First-principles data

Formula  Case  Method  Remark  Adsorption energy of the reacted state relative to the gas-phase molecule (negative if exothermic) [eV]
Hf(OiPr)4 adsorbed on Si0.5Ge0.5(100)-(2×1), with one H on each dimer atom  coverage 0.41 per nm², reacted: its Hf on 1 Ge, 1 of its O on 1 Si, inserted into a surface bond, and in the surface 1 Ge-Si bond opened  r2SCAN+rVV10  not checked against measurements; one random arrangement of the alloy; counts from the monomer, though the vapour can be largely dimers; other products may be lower  -0.89
AlEt3 adsorbed on fluorinated bixbyite In2O3(111), with 3.4 bridging F per nm²  coverage 0.56 per nm², reacted: its Al on 1 F and 1 O, rearranged, and in the adsorbate 1 Al-C bond opened and 1 C-C bond formed, and in the surface 1 In-F bond opened  rev-vdW-DF2//r2SCAN+rVV10  not checked against measurements; electrons probably enter the slab's conduction band, so it's sensitive to the cell and method; counts from the monomer, though the vapour can be largely dimers; other products may be lower  -3.88